Simulation summary

Within rev-vdW-DF2 on r²SCAN+rVV10 geometries, one Xe atom in SiO<sub>2</sub> in the amorphous state (remark: not checked against measurements; a learned potential made the glass) is found to have a barrier to permeation (highest point of the easiest path through the glass, relative to the free gas, median over 5 cells) of 2.51 eV and a barrier to diffusion (highest point of the easiest path through the glass, relative to the lowest site, median over 5 cells) of 2.73 eV.